According to EAM (force field), the (001) facet of MoW₂ [I4/mmm] (t_film = 4.7 Å) has a surface energy γ of 3.20 J/m².

According to DFT-LDA, the (100) facet of Ag₂NiSn [P4/nmm] (t_film = 8.3 Å) (remark: doubtful: it includes the strain energy of another functional's geometry) has a surface energy γ of 1.23 J/m².